* CTi2 (R-3m): DFT-r2SCAN in-plane ρλ product 10.23 10⁻¹⁶ Ω m², c-axis resistivity–mean free path product 19.48 10⁻¹⁶ Ω m², energy difference ΔE with respect to the Fd-3m phase 15.22 meV per atom
* AlMoNi2 (P4/mmm): DFT-PBEsol in-plane ρλ product 5.869 10⁻¹⁶ Ω m², c-axis resistivity–mean free path product 10.46 10⁻¹⁶ Ω m², Hill-averaged Poisson ratio 0.301, speed of sound (longitudinal, polycrystalline) 6.502 km s⁻¹, transverse acoustic velocity vT in polycrystalline form 3.472 km s⁻¹, ΘD (elastic) 501.9 K
* AlLa2Te (P4/mmm), on the lattice of La2GaTe: DFT-PBEsol in-plane ρλ product 22.14 10⁻¹⁶ Ω m², c-axis resistivity–mean free path product 17.52 10⁻¹⁶ Ω m²
* AuIn2Nb (P4/mmm): DFT-r2SCAN in-plane ρλ product 22.80 10⁻¹⁶ Ω m², c-axis resistivity–mean free path product 21.60 10⁻¹⁶ Ω m²
* Ga2Pt2ScSr (P-3m1): DFT-PBEsol in-plane ρλ product 10.55 10⁻¹⁶ Ω m², c-axis resistivity–mean free path product 27.90 10⁻¹⁶ Ω m², Hill-averaged Poisson ratio 0.344, speed of sound (longitudinal, polycrystalline) 3.731 km s⁻¹, transverse acoustic velocity vT in polycrystalline form 1.820 km s⁻¹, ΘD (elastic) 223.6 K
* TaRh (P4/mmm): DFT-r2SCAN in-plane ρλ product 6.373 10⁻¹⁶ Ω m², c-axis resistivity–mean free path product 6.246 10⁻¹⁶ Ω m²
* C2MoV2 (R-3m): DFT-PBEsol in-plane ρλ product 6.940 10⁻¹⁶ Ω m², c-axis resistivity–mean free path product 5.918 10⁻¹⁶ Ω m², Hill-averaged Poisson ratio 0.270, speed of sound (longitudinal, polycrystalline) 7.947 km s⁻¹, transverse acoustic velocity vT in polycrystalline form 4.460 km s⁻¹, ΘD (elastic) 674.8 K
* AgHf2Zr (P4/mmm): DFT-r2SCAN in-plane ρλ product 15.70 10⁻¹⁶ Ω m², c-axis resistivity–mean free path product 25.01 10⁻¹⁶ Ω m²
* NiRu2 (P-3m1), on the lattice of NiCu2: r²SCAN+rVV10 in-plane ρλ product 3.547 10⁻¹⁶ Ω m², c-axis resistivity–mean free path product 4.530 10⁻¹⁶ Ω m²
* rock-salt ZrN (Fm-3m), +3% uniaxial strain along [111]: DFT-r2SCAN in-plane ρλ product 7.055 10⁻¹⁶ Ω m², c-axis resistivity–mean free path product 7.014 10⁻¹⁶ Ω m², total energy per atom referenced to zero strain 11.15 meV per atom, σ_uniaxial (tensile > 0) 9.943 GPa
* AlNbNi2 (P4/mmm), on the lattice of NbPd2Al: DFT-PBEsol in-plane ρλ product 6.934 10⁻¹⁶ Ω m², c-axis resistivity–mean free path product 12.41 10⁻¹⁶ Ω m²
* Ba2Zn (I4/mmm): DFT-r2SCAN in-plane ρλ product 15.84 10⁻¹⁶ Ω m², c-axis resistivity–mean free path product 23.58 10⁻¹⁶ Ω m²
* Ag, +1.6% uniaxial strain along [111], other dimensions held: WC in-plane ρλ product 8.607 10⁻¹⁶ Ω m², c-axis resistivity–mean free path product 8.702 10⁻¹⁶ Ω m², total energy per atom referenced to zero strain 2.450 meV per atom, σ_uniaxial (tensile > 0) 2.983 GPa
* Pt, +3% uniaxial strain along [001]: DFT-PBEsol in-plane ρλ product 3.491 10⁻¹⁶ Ω m², c-axis resistivity–mean free path product 3.595 10⁻¹⁶ Ω m², total energy per atom referenced to zero strain 7.089 meV per atom, σ_uniaxial (tensile > 0) 5.149 GPa
* NiYZn4 (P-6m2): DFT-PBEsol in-plane ρλ product 13.31 10⁻¹⁶ Ω m², c-axis resistivity–mean free path product 10.05 10⁻¹⁶ Ω m², Hill-averaged Poisson ratio 0.278, speed of sound (longitudinal, polycrystalline) 4.976 km s⁻¹, transverse acoustic velocity vT in polycrystalline form 2.758 km s⁻¹, ΘD (elastic) 367.2 K
* CdLaY2 (P4/mmm), on the lattice of LaY2In: DFT-PBEsol in-plane ρλ product 12.71 10⁻¹⁶ Ω m², c-axis resistivity–mean free path product 14.07 10⁻¹⁶ Ω m²
* Ti4IrAu (P4/mmm): DFT-PBEsol in-plane ρλ product 13.71 10⁻¹⁶ Ω m², c-axis resistivity–mean free path product 25.97 10⁻¹⁶ Ω m², Hill-averaged Poisson ratio 0.310, speed of sound (longitudinal, polycrystalline) 5.106 km s⁻¹, transverse acoustic velocity vT in polycrystalline form 2.681 km s⁻¹, ΘD (elastic) 355.9 K
* WC-type MoP: DFT-PBEsol in-plane ρλ product 12.55 10⁻¹⁶ Ω m², c-axis resistivity–mean free path product 9.042 10⁻¹⁶ Ω m²
* Hf3In2Ru (P4/mmm): DFT-PBEsol in-plane ρλ product 13.43 10⁻¹⁶ Ω m², c-axis resistivity–mean free path product 19.24 10⁻¹⁶ Ω m², Hill-averaged Poisson ratio 0.327, speed of sound (longitudinal, polycrystalline) 3.936 km s⁻¹, transverse acoustic velocity vT in polycrystalline form 1.996 km s⁻¹, ΘD (elastic) 246.9 K
* CHfNTi (R3m): vdW-DF2 in-plane ρλ product 9.611 10⁻¹⁶ Ω m², c-axis resistivity–mean free path product 9.567 10⁻¹⁶ Ω m²
* CdPtSc (I4mm), on the lattice of ScPtAu: DFT-r2SCAN in-plane ρλ product 15.26 10⁻¹⁶ Ω m², c-axis resistivity–mean free path product 42.01 10⁻¹⁶ Ω m²
* C2NbTa (R-3m): DFT-r2SCAN in-plane ρλ product 7.667 10⁻¹⁶ Ω m², c-axis resistivity–mean free path product 9.266 10⁻¹⁶ Ω m²
* Au3Ga2Sr (P6/mmm): DFT-PBEsol in-plane ρλ product 16.83 10⁻¹⁶ Ω m², c-axis resistivity–mean free path product 9.829 10⁻¹⁶ Ω m², Hill-averaged Poisson ratio 0.354, speed of sound (longitudinal, polycrystalline) 3.389 km s⁻¹, transverse acoustic velocity vT in polycrystalline form 1.609 km s⁻¹, ΘD (elastic) 197.9 K
* ZrAl2Si (I4/mmm): TM in-plane ρλ product 14.06 10⁻¹⁶ Ω m², c-axis resistivity–mean free path product 10.46 10⁻¹⁶ Ω m²